DFT results

At the r²SCAN+rVV10 with HSE06 band edges level, a film of tetragonal AlInAs₂(001) [zincblende (100)] on tetragonal SrTiN₂(001) shows a hole barrier from AlInAs₂ into SrTiN₂ of -0.65 eV and an electron barrier from SrTiN₂ into AlInAs₂ of -1.17 eV.